IrH(CO)4 adsorbed on NH-precovered Ir(111) with 5.8 NH per nm², 1.03 nm² cell by rev-vdW-DF2 (remark: the layer rearranges into a higher form than its reference, and a lower one may exist; an adsorbed state may be short-lived) → net adsorbate charge (Bader partitioning of the electron density) -0.48 e, adsorbate-induced work function change 0.95 eV, highest unscaled harmonic adsorbate frequency ω_max 2026 cm⁻¹
HNMe2 adsorbed on GaN(10-10), with one OH on each top Ga and one H on each top N, coverage 1.01 per nm², intact by r2SCAN+rVV10 → Bader net charge on the adsorbed molecule or its fragments 0.06 e, change in vacuum level on adsorption -0.40 eV